Computed values

* BaBe(PO4)F (Cc, no. 9): r²SCAN maximum phonon frequency 1155 cm⁻¹, highest LO phonon frequency at Γ 1155 cm⁻¹, DOS-weighted average phonon frequency ωav 478 cm⁻¹, ΘD from the first moment of the phonon DOS 918 K, largest frequency gap in the phonon band structure 157 cm⁻¹, E_ZPE 89.0 meV/atom